Simulation summary

r²SCAN-L predicts that AuV2 [C2/m, No. 12] has a DOS within ~0.2 eV of EF of 0.991 states/eV per atom.
hybrid DFT (HSE06) predicts that SrSbAsO6 [P-31m] has a calculated bandgap of 4.68 eV.
hybrid DFT (HSE06) gives In2Si2O7 [P21/m, No. 11] (under uniaxial strain of +0.75% in the [100] direction) a calculated bandgap of 4.15 eV.
r²SCAN+SOC predicts that AlFeCu2 [Fm-3m, No. 225] (remark: not the ground state) has a calculated bandgap of 0.00 eV.
DFT (r2SCAN) gives Co3RhP [Pm-3m, No. 221] a volume per atom of 13.6 Å3/atom.
HSE03+SOC predicts that Zn2Mg4STe5 [P3m1, No. 156] (using the Mg4Sn2STe5 cell parameters) has a DOS within ~0.4 eV of EF of 0.119 states/eV per atom.
DFT (r2SCAN) predicts that Nb7Ti [P4/mmm, No. 123] has a DOS within ~0.2 eV of EF of 1.581 states/eV per atom.
hybrid DFT (HSE06) predicts that YScRh2Te2 [P-4m2] has a calculated minimum vertical band gap of 0.917 eV.
PET-OMAD-S (machine-learned potential) predicts that Ga4B3N7 [R3m, No. 160] has a G_VRH of 113.3 GPa, a polycrystalline Young's modulus (Hill) of 292.3 GPa, an elastic stiffness constant C11 of 348.3 GPa, an elastic stiffness constant C12 of 190.0 GPa, an elastic stiffness constant C13 of 108.2 GPa and an elastic stiffness constant C33 of 598.2 GPa.
DFT (PBEsol) predicts that CuAu-ordered InCuS2 has an elastic stiffness constant C44 of 35.53 GPa, a νH of 0.345, a longitudinal acoustic velocity (polycrystalline average) of 4.796 km/s, a speed of sound (shear waves, polycrystal) of 2.332 km/s and a θD from elastic constants of 283.6 K. In the lab, InCuS2 (chalcopyrite, I-42d) shows a Debye temperature of 273 K (low-temperature limit, T to 0 K).
DFT (PBEsol) gives CdMg5SSe5 [P3m1] a volume per atom of 25.9 Å3/atom.
DFT (PBEsol) gives Co6LaAs2 [P4/mmm, No. 123] a formation energy of -0.34 eV atom⁻¹.
DFT-LDA gives WSn4S8Se2 [P3m1] a calculated bandgap of 0.00 eV.
hybrid DFT (HSE06) predicts that Cu2BaGeS4 [I222, No. 23] has a formation energy of -0.94 eV atom⁻¹.
r²SCAN+rVV10 gives C14H14PtO16 [P-1, No. 2] (remark: doubtful) an orientationally averaged effective hole mass (harmonic average) of 4.816 m_e.
DFT (r2SCAN) predicts that MnSe [P63/mmc] (spins parallel) (remark: doubtful: it relaxed to a cell whose proportions differ from the given one's by over 8%) has a calculated bandgap of 0.08 eV. In the lab, MnSe (NaCl type, Fm-3m) shows a band gap of 2.5 eV.